{"formula": "Sn3EuI8", "sg": "R-3m", "xc": "r²SCAN+rVV10", "remark": "the magnetic order is undecided", "magnetic moment per atom [Bohr magnetons per atom]": 0.58}
{"formula": "InTe", "sg": "R-3m", "xc": "HSE06", "magnetic moment per atom [Bohr magnetons per atom]": 0.00}